Simulation summary

formula  system  method  IAO charge on the central Si atom [e]  IAO charge on the leaving H [e]  Wiberg bond index (WBI) for the new Si-O bond
second intermediate in the aqueous cleavage of the Si-H bond of SiH2(CH3)-H (a cluster model of hydrogen-rich SiC or SiCO) by OH⁻  3 further explicit waters, etchant at 1 mol/L, associative path; at this point: with the bond broken and a new group on the center  ωB97M-V/SMD//B3LYP-D4  1.22  -0.53  0.79